Simulation summary

PBEsol+DMFT gives tetragonal Hf2PdSb3 (hafnium palladium antimonide) (P-4m2) a highest long-lived on-site d-electron moment in the paramagnetic (PM) phase of 0.021 Bohr magnetons, a largest instantaneous d-shell moment m_inst of 0.758 Bohr magnetons and a quasiparticle mass renormalisation of 1.007.
PBEsol+DMFT predicts that cubic LiVRuSi (lithium vanadium ruthenium silicide) (F-43m) has a highest long-lived on-site d-electron moment in the paramagnetic (PM) phase of 0.062 Bohr magnetons and a largest instantaneous d-shell moment m_inst of 1.829 Bohr magnetons.
PBEsol+DMFT predicts that infinite-layer SrCuO2 (P4/mmm) has a highest long-lived on-site d-electron moment in the paramagnetic (PM) phase of 0.165 Bohr magnetons, a largest instantaneous d-shell moment m_inst of 0.751 Bohr magnetons and a quasiparticle mass renormalisation of 1.603.
PBEsol+DMFT predicts that BaRu2AsP (I4mm) has a highest long-lived on-site d-electron moment in the paramagnetic (PM) phase of 0.031 Bohr magnetons, a largest instantaneous d-shell moment m_inst of 1.450 Bohr magnetons and a quasiparticle mass renormalisation of 1.109.
PBEsol+DMFT gives Zr6NiSn2 (P-62m) a highest long-lived on-site d-electron moment in the paramagnetic (PM) phase of 0.038 Bohr magnetons, a largest instantaneous d-shell moment m_inst of 1.074 Bohr magnetons and a quasiparticle mass renormalisation of 1.017.
PBEsol+DMFT predicts that orthorhombic intermetallic Ta2RuPt (Cmmm) (under uniaxial strain of +0.8% in the [001] direction) has a highest long-lived on-site d-electron moment in the paramagnetic (PM) phase of 0.000 Bohr magnetons, a largest instantaneous d-shell moment m_inst of 1.487 Bohr magnetons and a quasiparticle mass renormalisation of 1.026.
PBEsol+DMFT gives tetragonal intermetallic V4CrCo3 (P4/mmm) (ε_biax = +2% in the (001) plane) a highest long-lived on-site d-electron moment in the paramagnetic (PM) phase of 0.717 Bohr magnetons, a largest instantaneous d-shell moment m_inst of 1.960 Bohr magnetons and a quasiparticle mass renormalisation of 1.828.
PBEsol+DMFT predicts that rhombohedral intermetallic NiCo2CuAl4 (R-3m) has a highest long-lived on-site d-electron moment in the paramagnetic (PM) phase of 0.233 Bohr magnetons, a largest instantaneous d-shell moment m_inst of 1.319 Bohr magnetons and a quasiparticle mass renormalisation of 1.387.
PBEsol+DMFT gives monoclinic TlVS2O8 (C2/m) a highest long-lived on-site d-electron moment in the paramagnetic (PM) phase of 1.972 Bohr magnetons and a largest instantaneous d-shell moment m_inst of 2.151 Bohr magnetons.
PBEsol+DMFT predicts that tetragonal intermetallic ZrNi2In5 (I4/mmm) has a highest long-lived on-site d-electron moment in the paramagnetic (PM) phase of 0.033 Bohr magnetons, a largest instantaneous d-shell moment m_inst of 0.931 Bohr magnetons and a quasiparticle mass renormalisation of 1.122.
PBEsol+DMFT gives cubic intermetallic ZrFeCo4 (F-43m) (ε_biax = -1.2% in the (001) plane) a highest long-lived on-site d-electron moment in the paramagnetic (PM) phase of 2.546 Bohr magnetons and a largest instantaneous d-shell moment m_inst of 2.754 Bohr magnetons.
PBEsol+DMFT gives tetragonal intermetallic W5Mn3 (I4/mmm) a highest long-lived on-site d-electron moment in the paramagnetic (PM) phase of 0.849 Bohr magnetons, a largest instantaneous d-shell moment m_inst of 2.078 Bohr magnetons and a quasiparticle mass renormalisation of 1.670.
PBEsol+DMFT gives rhombohedral intermetallic Sc4Pt2PdLi (R-3m) (cell parameters taken from Sc4Pt2PdCu) a highest long-lived on-site d-electron moment in the paramagnetic (PM) phase of 0.025 Bohr magnetons, a largest instantaneous d-shell moment m_inst of 0.748 Bohr magnetons and a quasiparticle mass renormalisation of 1.003.
PBEsol+DMFT predicts that trigonal TiTa2S2Se4 (P3m1) has a highest long-lived on-site d-electron moment in the paramagnetic (PM) phase of 0.050 Bohr magnetons, a largest instantaneous d-shell moment m_inst of 1.442 Bohr magnetons and a quasiparticle mass renormalisation of 1.002.
PBEsol+DMFT predicts that TaPt2Pd (Pmmn) (-1.6% biaxial strain in the (001) plane) has a highest long-lived on-site d-electron moment in the paramagnetic (PM) phase of 0.000 Bohr magnetons, a largest instantaneous d-shell moment m_inst of 0.790 Bohr magnetons and a quasiparticle mass renormalisation of 1.010.
PBEsol+DMFT predicts that Co2NiCu3Sn2 (Pm) has a highest long-lived on-site d-electron moment in the paramagnetic (PM) phase of 0.625 Bohr magnetons, a largest instantaneous d-shell moment m_inst of 1.495 Bohr magnetons and a quasiparticle mass renormalisation of 1.747.
PBEsol+DMFT gives tetragonal MoGeO4 (I41md) a highest long-lived on-site d-electron moment in the paramagnetic (PM) phase of 1.711 Bohr magnetons and a largest instantaneous d-shell moment m_inst of 2.149 Bohr magnetons.
PBEsol+DMFT gives rhombohedral NaRuBiSbO6 (R3) a highest long-lived on-site d-electron moment in the paramagnetic (PM) phase of 0.916 Bohr magnetons and a largest instantaneous d-shell moment m_inst of 1.382 Bohr magnetons.
PBEsol+DMFT gives tetragonal Zr2TiC2 (zirconium titanium carbide) (P4/mbm) a highest long-lived on-site d-electron moment in the paramagnetic (PM) phase of 0.291 Bohr magnetons, a largest instantaneous d-shell moment m_inst of 1.596 Bohr magnetons and a quasiparticle mass renormalisation of 1.152.
PBEsol+DMFT predicts that Heusler NbCo2Al has a highest long-lived on-site d-electron moment in the paramagnetic (PM) phase of 0.571 Bohr magnetons, a largest instantaneous d-shell moment m_inst of 1.709 Bohr magnetons and a quasiparticle mass renormalisation of 2.068.
PBEsol+DMFT gives hexagonal CrN2 (chromium dinitride) (P-6m2) a highest long-lived on-site d-electron moment in the paramagnetic (PM) phase of 0.024 Bohr magnetons and a largest instantaneous d-shell moment m_inst of 1.821 Bohr magnetons.
PBEsol+DMFT gives monoclinic intermetallic Ir2Co2PtAl5 (C2/m) a highest long-lived on-site d-electron moment in the paramagnetic (PM) phase of 0.237 Bohr magnetons, a largest instantaneous d-shell moment m_inst of 1.360 Bohr magnetons and a quasiparticle mass renormalisation of 1.326.
PBEsol+DMFT gives FeCo3Cd4 (P4/mmm) a highest long-lived on-site d-electron moment in the paramagnetic (PM) phase of 2.389 Bohr magnetons and a largest instantaneous d-shell moment m_inst of 2.604 Bohr magnetons.
PBEsol+DMFT predicts that rhombohedral intermetallic Ti2Ta5 (R-3m) (under uniaxial strain of -1% in the [11-20] direction) has a highest long-lived on-site d-electron moment in the paramagnetic (PM) phase of 0.267 Bohr magnetons, a largest instantaneous d-shell moment m_inst of 1.627 Bohr magnetons and a quasiparticle mass renormalisation of 1.095.
PBEsol+DMFT gives Fe3Si (Fm-3m) (-1.5% uniaxial strain along [111]) a highest long-lived on-site d-electron moment in the paramagnetic (PM) phase of 2.297 Bohr magnetons and a largest instantaneous d-shell moment m_inst of 2.576 Bohr magnetons.
PBEsol+DMFT gives trigonal intermetallic Mn7Al2 (P-3m1) a highest long-lived on-site d-electron moment in the paramagnetic (PM) phase of 2.070 Bohr magnetons and a largest instantaneous d-shell moment m_inst of 2.665 Bohr magnetons.
PBEsol+DMFT predicts that tetragonal Sr4Rh2Au2CN (I4/mmm) has a highest long-lived on-site d-electron moment in the paramagnetic (PM) phase of 0.000 Bohr magnetons, a largest instantaneous d-shell moment m_inst of 1.185 Bohr magnetons and a quasiparticle mass renormalisation of 1.022.
PBEsol+DMFT predicts that CoAl2SO8 (Cmmm) (-0.8% biaxial strain in the (001) plane) has a highest long-lived on-site d-electron moment in the paramagnetic (PM) phase of 0.947 Bohr magnetons and a largest instantaneous d-shell moment m_inst of 1.504 Bohr magnetons.
PBEsol+DMFT predicts that tetragonal intermetallic RhCo3Ni2Ga6 (I4/mmm) has a highest long-lived on-site d-electron moment in the paramagnetic (PM) phase of 0.340 Bohr magnetons, a largest instantaneous d-shell moment m_inst of 1.407 Bohr magnetons and a quasiparticle mass renormalisation of 1.469.
PBEsol+DMFT gives monoclinic W2Mo2SeTe7 (Cm) (ε_biax = -1% in the (100) plane) a highest long-lived on-site d-electron moment in the paramagnetic (PM) phase of 0.071 Bohr magnetons and a largest instantaneous d-shell moment m_inst of 1.774 Bohr magnetons.
PBEsol+DMFT predicts that TaRuCoAl (Pmmm) has a highest long-lived on-site d-electron moment in the paramagnetic (PM) phase of 0.441 Bohr magnetons, a largest instantaneous d-shell moment m_inst of 1.453 Bohr magnetons and a quasiparticle mass renormalisation of 1.538.
PBEsol+DMFT gives trigonal ordered V3Te0.5Se0.5 (P3) a highest long-lived on-site d-electron moment in the paramagnetic (PM) phase of 0.161 Bohr magnetons, a largest instantaneous d-shell moment m_inst of 1.888 Bohr magnetons and a quasiparticle mass renormalisation of 1.262.